First-principles data

| Formula | Space group | Case | Theory | Remark | Result | observed |
|---|---|---|---|---|---|---|
| cubic Rb₂LiPF₆ | Fm3̄m | - | GGA-PBEsol | - | Hill shear modulus 20.37 GPa; VRH-averaged elastic modulus E 53.02 GPa; C11 58.26 GPa; C12 37.56 GPa; C44 31.97 GPa | - |
| hexagonal Pt₅Cu | P6̄2m | - | MACE-MPA-0 (machine-learned potential) | - | Hill shear modulus 47.36 GPa; VRH-averaged elastic modulus E 132.1 GPa; C11 304.9 GPa; C12 191.7 GPa; C13 146.6 GPa; C33 305.7 GPa | - |
| trigonal BaGd₂Se₃ | P3̄m1 | cell parameters taken from BaLa₂Se₃ | PET-OMat-S (machine-learned potential) | - | Hill shear modulus 24.01 GPa; VRH-averaged elastic modulus E 58.16 GPa; C11 63.41 GPa; C12 14.57 GPa; C13 21.78 GPa; C33 59.01 GPa | - |
| trigonal ZrNbCAs | P3m1 | - | PET-MAD-S 1.6 (machine-learned potential) | - | Hill shear modulus 113.2 GPa; VRH-averaged elastic modulus E 276.8 GPa; frequency of the highest optical mode at Γ in the computed cell 529.4 cm^-1; total energy with respect to the P3̄m1 configuration with 10% unlike-atom pairs 18.54 meV/atom; polycrystalline Poisson's ratio ν (Hill average) 0.223; aggregate compressional wave velocity VP 6.568 km s⁻¹ | - |
| rhombohedral Nb₂CuAl₃ | R3̄m | - | MACE-MPA-0 (machine-learned potential) | - | Hill shear modulus 90.12 GPa; VRH-averaged elastic modulus E 224.0 GPa; C11 270.5 GPa; C12 77.45 GPa; C13 86.75 GPa; C33 263.9 GPa | - |
| SrMn3O4 | P4/mmm | - | MACE-MPA-0 (machine-learned potential) | - | Hill shear modulus 36.82 GPa; VRH-averaged elastic modulus E 94.84 GPa; C11 265.5 GPa; C12 59.82 GPa; C13 15.18 GPa; C33 81.53 GPa | - |
| monoclinic Pd₂AgS₄ | P2/m | - | MACE-MPA-0 (machine-learned potential) | - | Hill shear modulus 15.91 GPa; VRH-averaged elastic modulus E 44.42 GPa; polycrystalline Poisson's ratio ν (Hill average) 0.396; aggregate compressional wave velocity VP 4.142 km s⁻¹; vt (polycrystal) 1.716 km s⁻¹; θD from elastic constants 214.0 K | - |
| tetragonal YCrPt₆ | P4/mmm | - | PET-OMat-S (machine-learned potential) | - | Hill shear modulus 72.58 GPa; VRH-averaged elastic modulus E 191.4 GPa; C11 239.6 GPa; C12 150.9 GPa; C13 137.9 GPa; C33 249.1 GPa | - |
| rhombohedral W₂ZnC | R3̄m | - | SevenNet-0 (machine-learned potential) | doubtful: it relaxed to a cell whose proportions differ from the given one's by over 8% | Hill shear modulus 63.53 GPa; VRH-averaged elastic modulus E 176.4 GPa; C11 394.5 GPa; C12 206.7 GPa; C13 209.5 GPa; C33 338.6 GPa | - |
| rhombohedral CsCN | R3m | - | PET-OMat-S (machine-learned potential) | - | Hill shear modulus 11.57 GPa; VRH-averaged elastic modulus E 27.48 GPa; C11 25.88 GPa; C12 3.94 GPa; C13 9.08 GPa; C33 41.80 GPa | - |
| hexagonal NaCuSe | P6₃/mmc | - | vdW-DF3-opt2 | - | Hill shear modulus 22.70 GPa; VRH-averaged elastic modulus E 57.96 GPa; C11 124.7 GPa; C12 58.66 GPa; C13 17.09 GPa; C33 38.73 GPa | - |
| orthorhombic Ga₂Te₃ | Imm2 | - | CHGNet 0.3.0 (machine-learned potential) | - | Hill shear modulus 2.13 GPa; VRH-averaged elastic modulus E 6.12 GPa; polycrystalline Poisson's ratio ν (Hill average) 0.436; aggregate compressional wave velocity VP 1.848 km s⁻¹; vt (polycrystal) 0.623 km s⁻¹; θD from elastic constants 66.74 K | Ga2Te3 (zinc-blende, F-43m): Debye temperature 245 K (polycrystal, from elastic constants, sound velocities) |